DFT results

Cobalt diffusing by the vacancy mechanism in W₂C [P3̄1m] (substitutional on the W site, paired with a W vacancy, chemical potentials limited by the elemental phases or spontaneous vacancy formation, competing compounds neglected) was studied in optB86b-vdW on r2SCAN geometries (remark: the same calculation in r2SCAN missed its lab check; a lower path may be missing; diffusion in real samples may be far faster), where its activation energy of diffusion with equilibrium vacancies, W-rich equals 4.07 eV and its activation energy of diffusion with equilibrium vacancies, C-rich equals 3.99 eV.
Within RPBE on r2SCAN geometries, ruthenium diffusing by the vacancy mechanism in Al₃Sc [Pm3̄m] (substitutional on the Al site, paired with an Al vacancy, chemical potentials limited by the elemental phases or spontaneous vacancy formation, competing compounds neglected) (remark: the same calculation in r2SCAN missed its lab check; diffusion in real samples may be far faster) is found to have an activation energy of diffusion with equilibrium vacancies, Al-rich of 3.19 eV and an activation energy of diffusion with equilibrium vacancies, Sc-rich of 2.61 eV.
Within PBEsol on r2SCAN geometries, copper diffusing by the vacancy mechanism in NiSi [Pnma] (Ni-site species + V_Ni pair, cell setting b < a < c, chemical-potential range cut off by elemental precipitation or spontaneous vacancies, stability against other compounds not imposed) (remark: the same calculation in r2SCAN missed its lab check; diffusion in real samples may be far faster) is found to have an activation energy of diffusion with equilibrium vacancies, Ni-rich of 4.47 eV and an activation energy of diffusion with equilibrium vacancies, Si-rich of 3.29 eV.
Within optB86b-vdW on r2SCAN geometries, Si migration by the vacancy mechanism in TiAl3 [I4/mmm] (on Al's site, paired with a vacancy of Al, rich limits set by the pure elements or spontaneous vacancies, ignoring other compounds) (remark: the same calculation in r2SCAN missed its lab check; an upper bound; diffusion in real samples may be far faster) is found to have an activation energy of diffusion with equilibrium vacancies, Ti-rich of 2.67 eV and an activation energy of diffusion with equilibrium vacancies, Al-rich of 3.21 eV.
Tantalum diffusion via vacancies in TaN [P6̄2m] (self-diffusion, chemical potentials bounded by the elemental phases or spontaneous vacancy formation, competing compounds not considered) was studied in PBEsol on r2SCAN geometries (remark: the same calculation in r2SCAN missed its lab check; diffusion in real samples may be far faster), where its activation energy of diffusion with equilibrium vacancies, Ta-rich equals 6.48 eV and its activation energy of diffusion with equilibrium vacancies, N-rich equals 3.79 eV.
Zinc diffusing by the vacancy mechanism in RuAl [Pm3̄m] (substitutional on the Ru site, paired with a Ru vacancy, chemical potentials limited by the elemental phases or spontaneous vacancy formation, competing compounds neglected) was studied in r²SCAN (remark: this method missed its lab check; an upper bound; diffusion in real samples may be far faster), where its activation energy of diffusion with equilibrium vacancies, Ru-rich equals 3.91 eV and its activation energy of diffusion with equilibrium vacancies, Al-rich equals 2.48 eV.
Within optB86b-vdW on r2SCAN geometries, molybdenum diffusion via vacancies in Mo₂N [I4₁/amd] (self-diffusion, chemical potentials bounded by the elemental phases or spontaneous vacancy formation, competing compounds not considered) (remark: the same calculation in r2SCAN missed its lab check; the host's order may not be its lowest; the perfect host can distort, which makes this less sure; a lower path may be missing; diffusion in real samples may be far faster) is found to have an activation energy of diffusion with equilibrium vacancies, Mo-rich of 2.81 eV and an activation energy of diffusion with equilibrium vacancies, N-rich of 2.55 eV.
Tantalum diffusion via vacancies in TaSi₂ [P6₂22] (self-diffusion, chemical potentials bounded by the elemental phases or spontaneous vacancy formation, competing compounds not considered) was studied in PBEsol on r2SCAN geometries (remark: the same calculation in r2SCAN missed its lab check; diffusion in real samples may be far faster), where its activation energy of diffusion with equilibrium vacancies, Ta-rich equals 8.85 eV and its activation energy of diffusion with equilibrium vacancies, Si-rich equals 7.11 eV.
Within r²SCAN, silver diffusing by the vacancy mechanism in Ti₅Si₃ [P6₃/mcm] (substitutional on the Ti site, paired with a Ti vacancy, chemical potentials limited by the elemental phases or spontaneous vacancy formation, competing compounds neglected) (remark: this method missed its lab check; diffusion in real samples may be far faster) is found to have an activation energy of diffusion with equilibrium vacancies, Ti-rich of 5.43 eV and an activation energy of diffusion with equilibrium vacancies, Si-rich of 4.13 eV.
Ruthenium diffusing by the vacancy mechanism in TaC [Fm3̄m] (substitutional on the Ta site, paired with a Ta vacancy, chemical potentials limited by the elemental phases or spontaneous vacancy formation, competing compounds neglected) was studied in optB86b-vdW on r2SCAN geometries (remark: the same calculation in r2SCAN missed its lab check; diffusion in real samples may be far faster), where its activation energy of diffusion with equilibrium vacancies, Ta-rich equals 7.65 eV and its activation energy of diffusion with equilibrium vacancies, C-rich equals 7.05 eV.
Within optB86b-vdW on r2SCAN geometries, Ta migration by the vacancy mechanism in Ta [Im-3m] (self-diffusion) is found to have a Q with thermal equilibrium vacancies of 3.97 eV.
Mo migration by the vacancy mechanism in Nb [Im-3m] (on Nb's site, paired with a vacancy of Nb) was studied in RPBE on r2SCAN geometries (remark: the same calculation in r2SCAN missed its lab check on differences between solutes), where its Q with thermal equilibrium vacancies equals 3.68 eV and its diffusion activation energy at constant vacancy concentration equals 1.07 eV.
Within r²SCAN, aluminum diffusing by the vacancy mechanism in TiTaN₂ [I4₁/amd] (ordered compound, not a random alloy, X_N–V_N pair (X = migrating atom)) (remark: this method missed its lab check; diffusion in real samples may be far faster) is found to have an activation energy for diffusion including the vacancy formation energy relative to N₂ of 3.02 eV.
Copper diffusing by the vacancy mechanism in W [Pm3̄n] (substitutional on the W site, paired with V_W) was studied in r²SCAN (remark: this method missed its lab check on differences between solutes), where its Q with thermal equilibrium vacancies equals 6.67 eV and its diffusion activation energy at constant vacancy concentration equals 2.91 eV.
Within optB86b-vdW on r2SCAN geometries, Os migration by the vacancy mechanism in Os [P63/mmc] (self-diffusion) is found to have a Q with thermal equilibrium vacancies of 6.39 eV.
Within optB86b-vdW on r2SCAN geometries, silicon diffusing by the vacancy mechanism in Re [P6₃/mmc] (substitutional on the Re site, paired with V_Re) (remark: the same calculation in r2SCAN missed its lab check on differences between solutes) is found to have a Q with thermal equilibrium vacancies of 4.53 eV and a diffusion activation energy at constant vacancy concentration of 1.20 eV.